Computed values

1. polar Pca2₁ orthorhombic HfO₂, lattice-matched to the polar phase's (111) plane under +1% biaxial strain, in its own preferred orientation by energy: HSE06 on r2SCAN+rVV10 geometries (remark: not checked against measurements) calculated band gap 6.11 eV